With r2SCAN meta-GGA, we obtain for hexagonal Sc3Ti3Mn6Ge4Si2 in #189 a bulk modulus of 94 GPa.
Calculations on a (211)-oriented surface of cubic perovskite BaMoO3 in #221 with r2SCAN meta-GGA yield a surface energy of 1.37 J/m².